First-principles data

rev-vdW-DF2 gives monoclinic In2AlPAs2 in Pm a median photon energy hν for optical transitions of 3.744 eV. GGA-PBEsol predicts that a (110) film of VMnAl2 (about 12 Å thick) has a highest spin moment of any atom of 1.897 Bohr magnetons. HSE predicts that the (11-20) surface of NiF3 in R-3 (12.0 Å film) (remark: doubtful: it includes the strain energy of another functional's geometry) has a γ_surf of 0.26 J/m2. GGA-PBEsol predicts that a tetragonal MgTi4Rh5(110) slab in P4/mmm (8.8 Å film) has a vacuum work function of 4.35 eV. r²SCAN predicts that a monoclinic LiLa2ReO6(010) slab in P21/c (11.3 Å film) has a nearest-neighbor distance averaged over all atoms of 2.004 angstrom, a film thickness measured between the outermost atomic centers of 10.61 angstrom and a minimum interatomic distance of 1.747 angstrom. optPBE-vdW gives monoclinic Ti3Ni2Si4 in C2/m an electronic DOS in a window of about ±0.4 eV centered on the Fermi energy of 0.536 states/eV per atom. N12-SX gives Cd substituting for Zn (next to 4 S) in Zn3S2Se in I-4m2 (1 in 15) a calculated width of the largest electronic gap close to EF of 2.971 eV and a calculated occupied-unoccupied gap of 2.971 eV. r²SCAN+D3(BJ)-ATM predicts that monoclinic K2VBr6 in C2/m has a mean atomic volume of 29.8 Å3/atom. r²SCAN gives an indium-on-magnesium substitution in wolframite-type MgMoO4 (1 in 4) a total spin moment per cell of 1 Bohr magnetons and a highest spin moment of any atom of 0.545 Bohr magnetons. PBEsol+D3(BJ) predicts that a neutral gallium antisite on the indium site (site 3 of 3) in monoclinic In3Ga5As8 in Pm (32-atom cell) has a calculated occupied-unoccupied gap of 0.023 eV. SevenNet-l3i5 (machine-learned potential) gives a neutral vacant rhodium site (site 3 of 3) in tetragonal Rh5Ni2 in I4/mmm (35-atom cell, Ni-rich) a formation energy of 0.98 eV. vdW-DF-cx predicts that a rhombohedral Sr4Te3(10-11) slab in R-3m (11.9 Å film) has a vacuum work function of 1.68 eV. HSEsol+SOC predicts that a trigonal BaCaAg2Zn2(11-20) slab in P-3m1 (4.7 Å film) (remark: doubtful) has an electronic DOS in a window of about ±0.2 eV centered on the Fermi energy of 0.681 states/eV per atom. HSE gives a triclinic Au3Ge2(100) slab in P-1 (4.9 Å film) (remark: doubtful: it includes the strain energy of another functional's geometry) a γ_surf of 0.53 J/m2. LDA predicts that triclinic Co7Al11Ge in P1 (close pair) has an electronic DOS in a window of about ±0.4 eV centered on the Fermi energy of 0.540 states/eV per atom. PET-MAD-S 1.6 (machine-learned potential) gives SnSi8C in R3m an elastic Debye temperature θD of 489.8 K. r²SCAN gives tetragonal AgCuAl3 in I4mm a cell parameter a of 2.794 angstrom, a unit cell dimension c of 19.34 angstrom, a mass per unit volume of 5.550 g/cm³, a nearest-neighbor distance averaged over all atoms of 2.675 angstrom and a minimum interatomic distance of 2.586 angstrom. GGA-PBEsol gives a calcium-on-ytterbium substitution in rhombohedral Yb3Pd4 in R-3 (1 in 12) an electronic DOS in a window of about ±0.4 eV centered on the Fermi energy of 6.339 states/eV per atom. HSE predicts that rhombohedral Ga2Al3P5 in R3m has a calculated min. direct gap of 2.979 eV. GGA-PBEsol predicts that tetragonal CsLiMgS2 in I-4m2 has a heat of formation of -1.42 eV atom⁻¹. r²SCAN+rVV10 predicts that C substituting for O in Mg2GeO4 in Fd-3m (1 in 32) has a substitutional energy of 8.05 eV. GGA-PBEsol predicts that a cadmium-on-magnesium substitution (site 1 of 2) in tetragonal Mg3Pt12Ge in P4/mmm (1 in 6) has an electronic DOS in a window of about ±0.4 eV centered on the Fermi energy of 0.690 states/eV per atom. GGA-PBEsol predicts that a vanadium-on-titanium substitution in pseudobrookite-type MgTi2O5 (1 in 12) has a total spin moment per cell of 1 Bohr magnetons and a highest spin moment of any atom of 0.676 Bohr magnetons. GGA-PBEsol gives the (110) surface of Al2CO in I-42d (6.2 Å film) a calculated min. direct gap of 1.866 eV. HSE12s gives an orthorhombic Cd3Zn2S5(100) slab in Imm2 (4.0 Å film) a calculated min. direct gap of 3.400 eV. GGA-PBEsol gives a neutral nitrogen self-interstitial in rhombohedral LaZrN2 in R-3m (28-atom cell, from the pure elements) a formation energy of 1.90 eV. PET-OMat-S (machine-learned potential) gives a chromium-on-iron substitution in D019 Fe3Ga (1 in 18) a substitutional energy of 0.62 eV. r²SCAN gives a tetragonal HfV2WN2(110) slab in P4mm (6.5 Å film) a vacuum work function of 3.78 eV. r²SCAN gives a L12 ZrAl3(111) slab in Pm-3m (4.7 Å film) a γ_surf of 1.42 J/m2. optB88-vdW predicts that an orthorhombic Hf3NbCN2(100) slab in Imm2 (11.1 Å film) has an electronic DOS in a window of about ±0.2 eV centered on the Fermi energy of 0.503 states/eV per atom. r²SCAN predicts that a neutral vacant platinum site in monoclinic SrYPt2Ga2 in C2/m (24-atom cell) has an electronic DOS in a window of about ±0.4 eV centered on the Fermi energy of 0.588 states/eV per atom. HSE predicts that a lithium-on-copper substitution (site 1 of 3) in orthorhombic Ca4Cu3Al in Pmm2 (1 in 12) has a substitutional energy of 0.34 eV.